{"compound": "rhombohedral Pt3OsB", "space_group": "R-3m", "method": "r2SCAN meta-GGA", "theoretical density [g/cm3]": 19.58, "ΔE vs. competing phases [meV/atom]": 116, "energy of cohesion [eV/atom]": 6.34, "D(E_F) [per eV per atom]": 1.18}
{"compound": "rhombohedral InScSe2", "space_group": "R-3m", "method": "r2SCAN meta-GGA", "theoretical density [g/cm3]": 5.17, "ΔE vs. competing phases [meV/atom]": 39, "energy of cohesion [eV/atom]": 4.23}
{"compound": "rhombohedral TaBiSr2O6", "space_group": "R3", "method": "r2SCAN meta-GGA", "theoretical density [g/cm3]": 7.29, "energy of cohesion [eV/atom]": 5.84}
{"compound": "triclinic AlSrH4I", "space_group": "P-1", "method": "r²SCAN+rVV10", "theoretical density [g/cm3]": 2.98, "energy of cohesion [eV/atom]": 2.96}
{"compound": "tetragonal W2VB4", "space_group": "P4_2/mmc", "method": "r2SCAN meta-GGA", "theoretical density [g/cm3]": 11.81, "ΔE vs. competing phases [meV/atom]": 38, "energy of cohesion [eV/atom]": 7.00, "D(E_F) [per eV per atom]": 0.34}
{"compound": "rhombohedral GaSm6Tl7Se14", "space_group": "R-3", "method": "r²SCAN+rVV10", "theoretical density [g/cm3]": 7.17, "ΔE vs. competing phases [meV/atom]": 47}
{"compound": "LaRhPb", "space_group": "P-62m", "method": "DFT (PBE)", "theoretical density [g/cm3]": 10.18, "ΔE vs. competing phases [meV/atom]": -60, "energy of cohesion [eV/atom]": 4.96, "D(E_F) [per eV per atom]": 1.08}
{"compound": "tetragonal arsenic(III) oxychloride", "space_group": "P4/nmm", "method": "r²SCAN+D4", "theoretical density [g/cm3]": 4.43, "ΔE vs. competing phases [meV/atom]": 281}